[PBE0-D3(BJ)//ωB97X-D3(BJ)] oxidative-addition intermediate for RhCl(CO)(g) + Si2H6(g) → Rh(SiH3)2Cl(CO)(g), triplet, with both the old and the new bonds (remark: not checked against measurements): enthalpy at 298 K relative to the separated reactants = -87.2 kJ/mol
[PBE0-D3(BJ)//ωB97X-D3(BJ)] pre-reaction complex of the gas-phase ligand exchange Rh(CH2CHCH2)(CO)2 + BH3 → RhH(CO)2 + BH2CH2CHCH2, singlet (remark: not checked against measurements): enthalpy at 298 K relative to the separated reactants = -52.2 kJ/mol
[r2SCAN-D4//ωB97X-D3(BJ)] product complex of the gas-phase protolysis Ru(EtCp)2 + CH3OH → Ru(CH3O)(EtCp) + EtCpH, singlet; EtCpH: 1-ethylcyclopentadiene (remark: not checked against measurements): enthalpy at 298 K relative to the separated reactants = 94.6 kJ/mol
[r2SCAN-D4//ωB97X-D3(BJ)] product complex of the gas-phase silylation Cu(dmap)2 + SiH4 → Cu(SiH3)(dmap) + Hdmap, doublet; Hdmap: 1-dimethylamino-2-propanol, dmap: 1-dimethylamino-2-propoxide (remark: not checked against measurements): enthalpy at 298 K relative to the separated reactants = 21.3 kJ/mol
[r2SCAN-D4//ωB97X-D3(BJ)] pre-reaction complex in the gas-phase reaction of HfCl4 with Si(OH)(NH2)3 to give Hf(OSi(NH2)3)Cl3 and HCl, singlet; second reactant: a molecular model of a silanol on nitride; surface modeled: silicon nitride (remark: not checked against measurements): enthalpy at 298 K relative to the separated reactants = -126.3 kJ/mol
[PBE0-D3(BJ)//ωB97X-D3(BJ)] reactant complex of the gas-phase abstraction Ru(PhEt)(chd) + OH → Ru(cyclo[CH2CHCHCHCHCH])(PhEt) + H2O, doublet; PhEt: ethylbenzene, chd: 1,3-cyclohexadiene (remark: not checked against measurements): enthalpy at 298 K relative to the separated reactants = -138.4 kJ/mol
[PBE0-D3(BJ)//ωB97X-D3(BJ)] reactant complex of the gas-phase ligand exchange Rh(C2H4)2Cp + Al(CH3)3 → Rh(C2H4)2(CH3) + Al(CH3)2Cp, singlet (remark: not checked against measurements): enthalpy at 298 K relative to the separated reactants = -40.5 kJ/mol
[PW6B95-D3(BJ)//ωB97X-D3(BJ)] product complex of the gas-phase protolysis MoCp(CO)2(NO) + HCl → MoCl(CO)2(NO) + CpH, singlet (remark: not checked against measurements): enthalpy at 298 K relative to the separated reactants = 22.2 kJ/mol
[PBE0-D3(BJ)//ωB97X-D3(BJ)] reactant complex of the gas-phase reaction MoO2Br2 + Si(O)(OSiH3)2 → MoO2(OSiBr(OSiH3)2)Br, singlet; second reactant: a molecular model of a silanone, which is an Si=O; surface modeled: silica (remark: not checked against measurements): enthalpy at 298 K relative to the separated reactants = -54.0 kJ/mol
[r2SCAN-D4//ωB97X-D3(BJ)] Ga(CH3)2Cl···BCl2CH3 product complex formed by gas-phase ligand exchange between Ga(CH3)3 and BCl3, singlet (remark: not checked against measurements): enthalpy at 298 K relative to the separated reactants = -131.1 kJ/mol
[ωB97M-V//ωB97X-D3(BJ)] complex between the products Si(OH)(OSiH3)3 and CH3CH2OCH3 of the gas-phase reaction of CH3CH2OH with Si(OCH3)(OSiH3)3, singlet; second reactant: a molecular model of a methoxy group; surface modeled: silica (remark: not checked against measurements): enthalpy at 298 K relative to the separated reactants = -54.0 kJ/mol
[ωB97M-V//ωB97X-D3(BJ)] pre-reaction complex of the gas-phase ligand exchange MoOCl4 + AlH3 → MoH(O)Cl3 + AlH2Cl, singlet (remark: not checked against measurements): enthalpy at 298 K relative to the separated reactants = -64.2 kJ/mol
[PBE0-D3(BJ)//ωB97X-D3(BJ)] reaction intermediate along the gas-phase insertion pathway from RhCl(CO)2 and SiH2 to Rh(SiH2Cl)(CO)2, singlet, with both the old and the new bonds, off the path (remark: not checked against measurements): enthalpy at 298 K relative to the separated reactants = -234.7 kJ/mol
[PBE0-D3(BJ)//ωB97X-D3(BJ)] pre-reaction complex for the gas-phase abstraction reaction NbF5 + H → NbF4 + HF, doublet (remark: not checked against measurements): enthalpy at 298 K relative to the separated reactants = -0.5 kJ/mol
[PBE0-D3(BJ)//ωB97X-D3(BJ)] an intermediate of the gas-phase ligand exchange ScBr3 + Al(CH3)2Cl → ScBr2Cl + Al(CH3)2Br, singlet, with both the old and the new bonds (remark: not checked against measurements): enthalpy at 298 K relative to the separated reactants = -166.4 kJ/mol
[PW6B95-D3(BJ)//ωB97X-D3(BJ)] reactant complex of the gas-phase ligand exchange Ir(C2H4)2Cp + AlH3 → IrH(C2H4)2 + AlH2Cp, singlet (remark: not checked against measurements): enthalpy at 298 K relative to the separated reactants = -85.9 kJ/mol
[PW6B95-D3(BJ)//ωB97X-D3(BJ)] an intermediate of the gas-phase insertion Ti(N(CH3)2)2Cl2 + SiH2 → Ti(N(CH3)2)2(SiH2Cl)Cl, singlet, with both the old and the new bonds, off the path (remark: not checked against measurements): enthalpy at 298 K relative to the separated reactants = -115.5 kJ/mol
[PW6B95-D3(BJ)//ωB97X-D3(BJ)] Si(OCH3)3(CH2CH2CH3)···SiH(OSiH3)3 pre-reactive complex leading to Si(OCH3)2(CH2CH2CH3)(Si(OSiH3)3) + CH3OH in the gas phase, singlet; second reactant: a molecular model of a hydride; surface modeled: silica (remark: not checked against measurements): enthalpy at 298 K relative to the separated reactants = -36.6 kJ/mol
[PW6B95-D3(BJ)//ωB97X-D3(BJ)] reactant-complex minimum on the gas-phase potential energy surface for the protolysis AlCl3 + (CH3)3CNH2 → Al((CH3)3CNH)Cl2 + HCl, singlet (remark: not checked against measurements): enthalpy at 298 K relative to the separated reactants = -172.6 kJ/mol
[r2SCAN-D4//ωB97X-D3(BJ) (ωB97X-V for some structures)] pre-reactive complex for the oxidative addition reaction Ru(C6H6) + HCl → RuH(C6H6)Cl in the gas phase, triplet (remark: not checked against measurements): enthalpy at 298 K relative to the separated reactants = -59.9 kJ/mol
[PW6B95-D3(BJ)//ωB97X-D3(BJ)] intermediate in the gas-phase exchange of ligands between NbF5 and AlH3 to give NbHF4 and AlH2F, singlet, with both the old and the new bonds (remark: not checked against measurements): enthalpy at 298 K relative to the separated reactants = -125.3 kJ/mol
[r2SCAN-D4//ωB97X-D3(BJ)] the reactant complex of the gas-phase reaction WCl5 + SiH(OSiH3)3 → W(Si(OSiH3)3)Cl4 + HCl, doublet; second reactant: a molecular model of a hydride; surface modeled: silica (remark: not checked against measurements; strong spin-orbit coupling is left out): enthalpy at 298 K relative to the separated reactants = -44.4 kJ/mol
[PBE0-D3(BJ)//ωB97X-D3(BJ)] the reactant complex of the gas-phase reaction HfCpCl3 + Si(OH)(CH3)(OSiH3)2 → Hf(OSi(CH3)(OSiH3)2)Cl3 + CpH, singlet; second reactant: a molecular model of a silanol beside a methyl; surface modeled: a low-k organosilicate (remark: not checked against measurements): enthalpy at 298 K relative to the separated reactants = -58.5 kJ/mol
[ωB97M-V//ωB97X-D3(BJ)] the reactant complex of the gas-phase abstraction WH2Cp2 + NH2 → WHCp2 + NH3, doublet (remark: not checked against measurements; strong spin-orbit coupling is left out): enthalpy at 298 K relative to the separated reactants = -15.6 kJ/mol